Simulation summary

Within DD-r2SCAN + one-dimensional multiphonon theory with HSE06 coupling, a Sn-for-Hf substitution in HfSiO₄ [I4₁/amd] (overall spin moment 1 μB when the defect charge is -1, 0 μB when it is -2) (remark: one charge is never the lowest (negative U); the repulsion is overstated; such values missed their lab check badly, and real capture can be far faster) is found to have a direct multiphonon capture cross-section at 300 K (electron capture at charge -1) of 1.3e-22 cm².
Within harmonic transition-state theory on rev-vdW-DF2, the reaction CoCp2* → Co(Cp)* + (Cp)* on Co/Si-terminated CoSi(100) precovered with 10.2 H per nm² (in-plane cell area 1.56 nm²) (remark: this method missed its lab check on clean surfaces' barriers; a lower path may have been missed; DFT didn't follow the whole path; may be too fast, as any rise to the separated fragments isn't counted) is found to have a log10 of the reaction probability per collision from the gas (300 °C, if the layer doesn't block it) of -8.1.